rev-vdW-DF2 run on solid Ga2(C7H16NO2)2(Me)4 (C7H16NO2 has SMILES COCCNCC(C)(C)[O-]), molecular crystal, space group P-1, Z = 2 in the primitive cell, hypothetical structure based on the Al analogue finished: shortest intermolecular Ga-C contact = 4.13 Å